wet chemical oxidation of the Ge-Si bond in SiGe (cluster model Ge(SiH3)F2-SiH3) by aqueous H2O2, 3 further explicit waters, etchant at 1 mol/L, multistep oxidation by ωB97M-V/C-PCM//B3LYP-D4 (remark: this method missed its lab check; a structure keeps a stray imaginary mode) => relative Gibbs energy of the post-reaction complex (25 °C, separated reactants as zero) -434.8 kJ/mol
hydrolysis of the Si–O bond in Si(OH)3-OGa(OH)2(H2O) (gallium silicate cluster model) by water in aqueous solution, 3 further explicit waters, in pure water, associative path by ωB97M-V/C-PCM//B3LYP-D4 (remark: this method missed its lab check; includes the metal's uptake of water; the metal may hold too few waters; forms with a further bridge, which can be much lower, were left out) => relative Gibbs energy of the post-reaction complex (25 °C, separated reactants as zero) 6.1 kJ/mol
H2F3⁻ attack on cluster-modeled low-k organosilicate (Si(CH3)(OH)2-OSiH3) in water with Si-O bond rupture, 3 further explicit waters, etchant at 1 mol/L, associative path by ωB97M-V/SMD//B3LYP-D4 (remark: this method missed its lab check) => relative Gibbs energy of the post-reaction complex (25 °C, separated reactants as zero) 17.3 kJ/mol
aqueous cleavage of the P-O bond of PO(OH)2-OSi(OH)3 (a cluster model of phosphosilicate glass) by HF with H3O⁺, 3 further explicit waters, etchant at 1 mol/L, its parts already together, associative path by ωB97M-V/SMD//B3LYP-D4 (remark: this method missed its lab check) => relative Gibbs energy of the post-reaction complex (25 °C, separated reactants as zero) 3.8 kJ/mol
the aqueous cleavage of the Si-N bond of Si(NH2)2F-NH2 (a cluster model of silicon nitride) by water, 3 further explicit waters, in pure water, associative path by ωB97M-V/C-PCM//B3LYP-D4 (remark: this method missed its lab check) => relative Gibbs energy of the post-reaction complex (25 °C, separated reactants as zero) -63.3 kJ/mol
cleavage of the Si–N bond in the silicon nitride model cluster Si(NH2)3-NHSiH3 by aqueous HF2⁻ in the presence of NH4⁺, 3 further explicit waters, etchant at 1 mol/L, its parts already together, associative path by ωB97M-V/C-PCM//B3LYP-D4 (remark: this method missed its lab check) => relative Gibbs energy of the post-reaction complex (25 °C, separated reactants as zero) -51.0 kJ/mol
the aqueous cleavage of the Si-N bond of Si(NHSiH3)(OSiH3)(OH)-NHSiH3 (a cluster model of silicon oxynitride) by F⁻, 3 further explicit waters, etchant at 1 mol/L, associative path by LC-ωPBE-D3(BJ)/SMD//B3LYP-D4 (remark: this method missed its lab check) => relative Gibbs energy of the post-reaction complex (25 °C, separated reactants as zero) 10.6 kJ/mol
In–As bond cleavage in In(OH)2(H2O)-AsH2 (a cluster model of InAs) by HBr in aqueous solution, 3 further explicit waters, etchant at 1 mol/L, its parts already together, a path on which the metal first binds the new group by PBE0-D3(BJ)/SMD//B3LYP-D4 (remark: this method missed its lab check; includes the metal's uptake of water; the metal may hold too few waters) => relative Gibbs energy of the post-reaction complex (25 °C, separated reactants as zero) -12.0 kJ/mol
reaction of the H2PO4⁻ anion with In(OH)2(H2O)–OIn(OH)2(H2O) (model compound for In2O3) that cleaves the In–O linkage in water, 3 further explicit waters, etchant at 1 mol/L, a path on which the metal first binds the new group by PBE0-D3(BJ)/SMD//B3LYP-D4 (remark: this method missed its lab check; includes the metal's uptake of water; the metal may hold too few waters; forms with a further bridge, which can be much lower, were left out) => relative Gibbs energy of the post-reaction complex (25 °C, separated reactants as zero) -51.4 kJ/mol
In–As bond cleavage in In(OH)2(H2O)-AsH2 (a cluster model of InAs) by H2SO4 in aqueous solution, 3 further explicit waters, etchant at 1 mol/L, its parts already together, a path on which the metal first binds the new group by LC-ωPBE-D3(BJ)/SMD//B3LYP-D4 (remark: this method missed its lab check; includes the metal's uptake of water; the metal may hold too few waters) => relative Gibbs energy of the post-reaction complex (25 °C, separated reactants as zero) -42.7 kJ/mol
wet-etch reaction in which aqueous F⁻ breaks the Si-Si bond of silicon modeled as a SiH2(OH)-SiH2SiH3 cluster, 3 further explicit waters, etchant at 1 mol/L, associative path by PBE0-D3(BJ)/SMD//B3LYP-D4 (remark: this method missed its lab check) => relative Gibbs energy of the post-reaction complex (25 °C, separated reactants as zero) -43.6 kJ/mol
Si–F bond-breaking reaction of SiF3-F with H3PO4 in water, 3 further explicit waters, etchant at 1 mol/L, associative path by LC-ωPBE-D3(BJ)/SMD//B3LYP-D4 (remark: this method missed its lab check) => relative Gibbs energy of the post-reaction complex (25 °C, separated reactants as zero) 10.3 kJ/mol
the aqueous cleavage of the Si-Si bond of SiH(SiH3)(OH)-SiH3 (a cluster model of silicon) by HF2⁻, 3 further explicit waters, etchant at 1 mol/L, associative path by r2SCAN-D4/SMD//B3LYP-D4 (remark: this method missed its lab check) => relative Gibbs energy of the post-reaction complex (25 °C, separated reactants as zero) -93.2 kJ/mol
aqueous-phase Ge–O bond scission by HF + H3O⁺ in the GeO2 model cluster GeF3-OGe(OH)3, 3 further explicit waters, etchant at 1 mol/L, its parts already together, associative path by ωB97M-V/C-PCM//B3LYP-D4 (remark: this method missed its lab check) => relative Gibbs energy of the post-reaction complex (25 °C, separated reactants as zero) -7.1 kJ/mol
OH⁻-induced Ge–Ge cleavage of GeH(GeH3)(OH)-GeH3 in water (cluster model for Ge), 3 further explicit waters, etchant at 1 mol/L, associative path by ωB97M-V/SMD//B3LYP-D4 (remark: this method missed its lab check) => relative Gibbs energy of the post-reaction complex (25 °C, separated reactants as zero) 14.1 kJ/mol
aqueous cleavage of the B-O bond of B(OH)2-OSi(OH)3 (a cluster model of borosilicate glass) by HF with H3PO4, 3 further explicit waters, etchant at 1 mol/L, its parts already together, associative path by PBE0-D3(BJ)/SMD//B3LYP-D4 (remark: this method missed its lab check) => relative Gibbs energy of the post-reaction complex (25 °C, separated reactants as zero) 11.6 kJ/mol
SiH2(OH)-SnH3 + HO2⁻ reaction in aqueous solution (Si–Sn bond oxidation, SiGeSn cluster model), 3 further explicit waters, etchant at 1 mol/L, multistep oxidation by r2SCAN-D4/SMD//B3LYP-D4 (remark: this method missed its lab check) => relative Gibbs energy of the post-reaction complex (25 °C, separated reactants as zero) -454.2 kJ/mol
Si–O scission by OH⁻(aq) at the Si(OH)2-O linkage of the ring cluster Si(OH)2O(SiH2O) representing strained SiO2, 3 further explicit waters, etchant at 1 mol/L, associative path by LC-ωPBE-D3(BJ)/SMD//B3LYP-D4 (remark: this method missed its lab check) => relative Gibbs energy of the post-reaction complex (25 °C, separated reactants as zero) -109.0 kJ/mol
H3PO4-assisted hydrolysis of the Si–N bond in the silicon nitride cluster model Si(NHSiH3)2(NH2)-NHSiH3 in aqueous solution, 3 further explicit waters, etchant at 1 mol/L, associative path by LC-ωPBE-D3(BJ)/SMD//B3LYP-D4 (remark: this method missed its lab check) => relative Gibbs energy of the post-reaction complex (25 °C, separated reactants as zero) -38.5 kJ/mol
F⁻ attack on a SiF3-SnH3 cluster representing SiGeSn with Si–Sn bond rupture in aqueous medium, 3 further explicit waters, etchant at 1 mol/L, associative path by PBE0-D3(BJ)/SMD//B3LYP-D4 (remark: this method missed its lab check) => relative Gibbs energy of the post-reaction complex (25 °C, separated reactants as zero) -94.6 kJ/mol
the aqueous cleavage of the Si-O bond of Si(OH)3-OSi(OH)3 (a cluster model of SiO2) by H2O2 (keeping its O-O bond), 3 further explicit waters, etchant at 1 mol/L, associative path by ωB97M-V/SMD//B3LYP-D4 (remark: this method missed its lab check) => relative Gibbs energy of the post-reaction complex (25 °C, separated reactants as zero) 45.0 kJ/mol
Mo–O bond cleavage in MoO2(OH)-OMoO2OH (a cluster model of MoO3) by HCl in aqueous solution, 3 further explicit waters, etchant at 1 mol/L, its parts already together, a path on which the metal first binds the new group by PBE0-D3(BJ)/SMD//B3LYP-D4 (remark: this method missed its lab check; includes the metal's uptake of water; the metal may hold too few waters; forms with a further bridge, which can be much lower, were left out) => relative Gibbs energy of the post-reaction complex (25 °C, separated reactants as zero) -3.9 kJ/mol
aqueous cleavage of the Si-Si bond of SiH2(OH)-SiH2PH2 (a cluster model of phosphorus-doped silicon) by F⁻, 3 further explicit waters, etchant at 1 mol/L, associative path by ωB97M-V/C-PCM//B3LYP-D4 (remark: this method missed its lab check) => relative Gibbs energy of the post-reaction complex (25 °C, separated reactants as zero) -68.3 kJ/mol
the aqueous cleavage of the Si-Si bond of SiH(OH)-SiH2 in the ring SiH(OH)(SiH2)4 (a cluster model of amorphous silicon) by HF2⁻, 3 further explicit waters, etchant at 1 mol/L, associative path by ωB97M-V/SMD//B3LYP-D4 (remark: this method missed its lab check) => relative Gibbs energy of the post-reaction complex (25 °C, separated reactants as zero) -115.2 kJ/mol
reaction of the NH2O⁻ anion with SiF3–OSi(OH)3 (model compound for SiO2) that cleaves the Si–O linkage in water, 3 further explicit waters, etchant at 1 mol/L, associative path by PBE0-D3(BJ)/SMD//B3LYP-D4 (remark: this method missed its lab check) => relative Gibbs energy of the post-reaction complex (25 °C, separated reactants as zero) -77.6 kJ/mol
the aqueous cleavage of the Si-Ge bond of Si(GeH3)(OH)2-GeH3 (a cluster model of SiGe) by HF2⁻ with NH4⁺, 3 further explicit waters, etchant at 1 mol/L, its parts already together, associative path by ωB97M-V/C-PCM//B3LYP-D4 (remark: this method missed its lab check) => relative Gibbs energy of the post-reaction complex (25 °C, separated reactants as zero) -82.5 kJ/mol
reaction of the OH⁻ anion with Ge(OH)3–SiH3 (model compound for SiGe) that cleaves the Ge–Si linkage in water, 3 further explicit waters, etchant at 1 mol/L, associative path by PBE0-D3(BJ)/SMD//B3LYP-D4 (remark: this method missed its lab check) => relative Gibbs energy of the post-reaction complex (25 °C, separated reactants as zero) -12.0 kJ/mol
Si–O bond cleavage in SiF3-OB(OH)2 (a borosilicate glass cluster model) by OH⁻ in aqueous solution, 3 further explicit waters, etchant at 1 mol/L, associative path by LC-ωPBE-D3(BJ)/SMD//B3LYP-D4 (remark: this method missed its lab check) => relative Gibbs energy of the post-reaction complex (25 °C, separated reactants as zero) -82.4 kJ/mol
aqueous-phase Ge–O bond scission by HF + H3O⁺ in the GeO2 model cluster Ge(OH)3-OGeH3, 3 further explicit waters, etchant at 1 mol/L, its parts already together, associative path by ωB97M-V/C-PCM//B3LYP-D4 (remark: this method missed its lab check) => relative Gibbs energy of the post-reaction complex (25 °C, separated reactants as zero) 11.0 kJ/mol